Calculated properties

compound  system  theory  remark  log10 of the net rate per site in s⁻¹ at 150 °C, for this reaction in the absence of competing ones  log10 of the net rate per site in s⁻¹ at 250 °C, for this reaction in the absence of competing ones  log10 of the net rate per site in s⁻¹ at 350 °C, for this reaction in the absence of competing ones
amorphous SiO2 with 4.1 OH per nm²  reaction [C2H3O2]* + Hf(MeCp)2Me(OMe) → Me* + [C2H3O2]Hf(MeCp)2(OMe) (Hf(MeCp)2Me(OMe) = methoxo(methyl)bis(methylcyclopentadienyl)hafnium) at a full inhibitor layer of acetic acid (bound by AcOH + OH* → C2H3O2* + H2O; 3.4 per nm²), less one molecule per cell,, 1.45 nm² cell, gas at 10 Pa  transition-state theory on ωB97M-V//r²SCAN+rVV10  not checked against measurements; an unconfirmed saddle; one patch of a glass that a learned potential made; the separated products may be too high; the slab has a lower form; with estimated vibrations  -14.1  -11.8  -10.2